## TiN(111) with a full monolayer of O at the next-layer N lattice sites and 1/3 ML H bonded to O, reaction O-H* + MoO2(acac)2 → O-MoO2(acac)* + Hacac (MoO2(acac)2 = bis(acetylacetonato)dioxomolybdenum), 1.62 nm² cell, gas at 10 Pa
transition-state theory on rev-vdW-DF2//r²SCAN+rVV10 results
remark: this method missed its lab check on sticking probabilities; a structure isn't fully relaxed; other bonds change too; the path was followed in a higher electronic state
log10 of the back-reaction rate constant in s⁻¹ at 250 °C: 1.7
log10 γ (γ = reaction probability per collision) at 250 °C: -9.2

## aminated (001) surface of monoclinic HfO2 with bridging NH2 and OH densities of 3.8 and 3.8 nm⁻², respectively, reaction O-H* + MoF6 → O-MoF5* + HF, 1.06 nm² cell, gas at 10 Pa
transition-state theory on rev-vdW-DF2//r²SCAN+rVV10 results
remark: this method missed its lab check on sticking probabilities; a lower path may exist; the slab has a lower form
log10 of the back-reaction rate constant in s⁻¹ at 250 °C: 9.8
log10 γ (γ = reaction probability per collision) at 250 °C: -3.3

## bare Mo(110) slab, reaction HfCp2Me2 → HfC6H8* + C5H5* + CH3* (in which further bonds part too; HfCp2Me2 = bis(cyclopentadienyl)dimethylhafnium), 1.12 nm² cell, gas at 10 Pa
transition-state theory on r²SCAN+rVV10 results
remark: this method missed its lab check on sticking probabilities; a higher saddle may lie on the way; other bonds change too; the saddle covers only part of the step; with estimated vibrations
log10 of the back-reaction rate constant in s⁻¹ at 250 °C: -3.5
log10 γ (γ = reaction probability per collision) at 250 °C: 0.0

## bare W(110) slab, reaction C8H20NSi* → CH2* + C7H18NSi* at a full inhibitor layer of butyl(dimethylamino)dimethylsilane (bound by SiMe2(nBu)(NMe2) → SiC8H20N* + ½ H2; 2.0 per nm²), 1.48 nm² cell
transition-state theory on optB88-vdW//r²SCAN+rVV10 results
remark: r2SCAN+rVV10 missed its lab check on layers' densities and losses; the products may lie far above their lowest places; with estimated vibrations
log10 of the back-reaction rate constant in s⁻¹ at 250 °C: 3.8

## bare Ru(0001), reaction C4H7O2* + H2O → nPrCOOH + OH* at a full inhibitor layer of butanoic acid (bound by nPrCOOH → C4H7O2* + ½ H2; 6.3 per nm²), 1.57 nm² cell, gas at 10 Pa
transition-state theory on r²SCAN+rVV10 results
remark: this method missed its lab check on layers' densities and losses; the saddle may be that of another motion
log10 of the back-reaction rate constant in s⁻¹ at 250 °C: 12.7
log10 γ (γ = reaction probability per collision) at 250 °C: -13.0

## a-Al2O3 with an OH site density of 7.2 sites/nm², reaction acetone → acetone* (bound by its C and its O, with one of the surface's OH pulled off it and onto the C in the product's settled form), 1.11 nm² cell, gas at 10 Pa
transition-state theory on optB88-vdW//r²SCAN+rVV10 results
remark: r2SCAN+rVV10 missed its lab check on sticking probabilities; a lower path may exist; one patch of a glass that a learned potential made; the slab has a lower form
log10 of the back-reaction rate constant in s⁻¹ at 250 °C: 6.8

## bare Cu(111), reaction C6H5S* + H2 → PhSH + H* at a full inhibitor layer of benzenethiol (bound by PhSH → C6H5S* + ½ H2; 5.4 per nm²), 1.48 nm² cell, gas at 10 Pa
transition-state theory on optB88-vdW//r²SCAN+rVV10 results
remark: r2SCAN+rVV10 missed its lab check on layers' densities and losses; a higher saddle may lie on the way; may be too slow, as its settled product isn't used
log10 of the back-reaction rate constant in s⁻¹ at 250 °C: 6.4
log10 γ (γ = reaction probability per collision) at 250 °C: -11.7

## uncovered cubic TaN(100) in a distorted form, reaction Ru(EtCp)(NC4H4) → Ru(EtCp)* + NC4H4* (Ru(EtCp)(NC4H4) = (ethylcyclopentadienyl)(pyrrolyl)ruthenium), 1.54 nm² cell, gas at 10 Pa
transition-state theory on rev-vdW-DF2//r²SCAN+rVV10 results
remark: this method missed its lab check on sticking probabilities; a higher saddle may lie on the way; a structure isn't fully relaxed; its electronic state is in doubt; the ideal slab's distortion is peculiar to this cell
log10 of the back-reaction rate constant in s⁻¹ at 250 °C: 6.3